Computed values

(130) orthorhombic Ti$_{4}$ZnN$_{2}$ surface (Cmcm), terminated by Zn over 3 Ti
functional: DFT-r2SCAN
perpendicular relaxation of the outermost zinc atoms away from the slab's central plane: 0.14 Å

MgPd2PtO6 (Cmmm), Li on Mg's site, in equilibrium with the phases into which the crystal would decompose
functional: r2SCAN with HSE06 band edges
formation energy with the Fermi level at midgap: 0.66 eV

tetragonal Zr$_{2}$Co$_{2}$In (P4/mbm), neutral vacancy on the Co sublattice, μ_Co at the Co-rich limit
functional: DFT-r2SCAN
defect formation energy without geometry optimisation: 0.90 eV
net moment change: 1.2 μ_B

(0001) NiAs-type aluminium phosphide surface (P6$_{3}$/mmc), terminated by a half-occupied layer of P over Al
functional: DFT-r2SCAN
mean in-plane tensile surface stress: 0.4 N/m

Sr2TaN3 (Cmc21), Li on Sr's site, in the growth that favours it most
functional: r2SCAN with HSE06 band edges
remark: further charges may be stable
formation energy in the 0 charge state with the Fermi level at the valence band maximum: 2.40 eV
formation energy in the -1 charge state with the Fermi level at the valence band maximum: 3.14 eV

wurtzite BeSe (P63mc), Cu on Be's site
functional: DFT-HSE06
remark: further charges may be stable
(0/-) level relative to the valence band maximum: 0.80 eV
(0/-) level's depth below the conduction band minimum: 3.32 eV

gamma-YDS, Cr substitutional on Y
functional: r2SCAN with HSE06 band edges
N$_{unpaired}$ (q = +2): 1
N$_{unpaired}$ (q = +1): 2
N$_{unpaired}$ (q = 0): 3
N$_{unpaired}$ (q = -1): 4
N$_{unpaired}$ (q = -2): 5

monoclinic rubidium tetrabromoaurate(III) (P2$_{1}$/c), F substitutional on Br, position 4e, fractional coordinates 0.11, 0.01, 0.38, with the crystal's decomposition phases as atomic reservoirs
functional: r2SCAN+rVV10 with HSE06 band edges
formation energy in the +1 charge state with the Fermi level at the valence band maximum: -0.22 eV
formation energy in the 0 charge state with the Fermi level at the valence band maximum: 0.20 eV

orthorhombic Cu$_{2}$CdSiTe$_{2}$Se$_{2}$ (Fmm2), N substitutional on Te, in the growth limit that most favours this defect
functional: r2SCAN+rVV10 with HSE06 band edges
formation energy with the Fermi level at midgap: 2.77 eV

(010) orthorhombic Gd$_{3}$Ir surface (Pnma), terminated by Gd over GdIr
functional: DFT-r2SCAN
surface formation energy: 0.88 J m-2

trigonal LiCaYBr$_{6}$ (P$\bar{3}$1c), vacancy on the Li sublattice
functional: r2SCAN+rVV10 with HSE06 band edges
remark: further charges may be stable
photoluminescence linewidth at 300 K for recombination of a conduction-band electron with the defect in charge state 0: 0.60 eV

α-quartz silicon dioxide (P3$_{2}$21), interstitial F atom
functional: r2SCAN with HSE06 band edges
N$_{unpaired}$ (q = +1): 0.00
N$_{unpaired}$ (q = 0): 1
N$_{unpaired}$ (q = -1): 0.00

monoclinic Sr$_{2}$Au (C2/m)
functional: r2SCAN+rVV10
N(E$_{F}$) with SOC: 0.76 per eV per atom

stannite Cu$_{2}$ZnSiTe$_{4}$ (I$\bar{4}$2m)
functional: r2SCAN+rVV10 with HSE06 band edges
p-type doping limit above the VBM: -0.13 eV
n-type doping limit below the CBM: 0.70 eV

YSeF (P21/m), interstitial Y
functional: DFT-HSE06
(3+/2+) level relative to the valence band maximum: 1.48 eV
(3+/2+) level's depth below the conduction band minimum: 1.57 eV
(2+/+) level relative to the valence band maximum: 2.22 eV
(2+/+) level's depth below the conduction band minimum: 0.84 eV
(+/0) level relative to the valence band maximum: 2.70 eV
(+/0) level's depth below the conduction band minimum: 0.35 eV

orthorhombic CaB$_{4}$S$_{7}$ (Pmn2$_{1}$), vacancy on the B sublattice, Wyckoff position 4b at (0.25, 0.17, 0.39)
functional: r2SCAN with HSE06 band edges
remark: further charges may be stable
(-/2-) level relative to the valence band maximum: 1.71 eV
(-/2-) level's depth below the conduction band minimum: 2.07 eV
(2-/3-) level relative to the valence band maximum: 1.87 eV
(2-/3-) level's depth below the conduction band minimum: 1.90 eV

(110) spinel magnesium gallium oxide surface (Fd$\bar{3}$m), terminated by a half-occupied layer of O over a half-occupied layer of Ga, a half-occupied layer of O and MgGaO$_{2}$
functional: DFT-r2SCAN
energy of occupied surface states above the valence band maximum: 0.73 eV
offset of the empty surface band minimum below the bulk CBM: 0.40 eV
mean in-plane tensile surface stress: -0.5 N/m

rhombohedral Sb2Te3 (R-3m), O on Te's site, site 3a at 0 0 0
functional: r2SCAN+rVV10 with HSE06 band edges
remark: further charges may be stable
(0/2-) level relative to the valence band maximum: 0.19 eV
(0/2-) level's depth below the conduction band minimum: 0.25 eV

Ba2WO5 (Pnma), (100) surface, ending in BaO2 (out of BaWO2) over O, W (out of BaWO2) and BaO, from the bulk band edges
functional: DFT-r2SCAN
IP: 5.08 eV

(001) monoclinic Na(CH$_{4}$ON$_{2}$)Cl·H$_{2}$O surface (C2), terminated by H over O and, on the other side, terminated by H$_{2}$Cl over N
functional: r2SCAN+rVV10
avg. surface energy γ$_{s}$: 0.29 J m-2
energy of occupied surface states above the valence band maximum: 0.15 eV
offset of the empty surface band minimum below the bulk CBM: 0.16 eV
mean direction-averaged surface stress (tensile positive): 0.4 N/m

(10$\bar{1}$0) hexagonal Zr$_{5}$Sn$_{3}$P surface (P6$_{3}$/mcm), terminated by Sn over Zr
functional: DFT-r2SCAN
surface formation energy: 1.58 J m-2

(001) monoclinic Mg$_{2}$Ni$_{3}$O$_{8}$ surface (C2/m), terminated by O over O and 2 Ni, from the bulk band edges
functional: DFT-HSE06
EA: 5.81 eV

rhombohedral lanthanum aluminum oxide, complex formed by an interstitial H atom and a vacancy on the Al sublattice
functional: DFT-r2SCAN
binding energy E$_{b}$ for ($\mathrm{V_{Al}}$–$\mathrm{H_{i}}$)$^{2-}$ formed from $\mathrm{V_{Al}}^{3-}$ + $\mathrm{H_{i}}^{+}$ (positive if bound): 2.33 eV

BaAgP (P63/mmc)
functional: r2SCAN+rVV10
d$_{NN}$(Ag–P): 2.59 Å
d$_{NN}$(Ba–Ag): 3.41 Å